Simulation summary

With r²SCAN+rVV10, we obtain for C8H12Ag2FeN4O2S2 [P21/c, #14] an electron effective mass me* at 12° from c of 0.45 m0, an electron eff. mass (12° off the (100) normal) of 0.84 m0 and a me*[010] of 0.98 m0.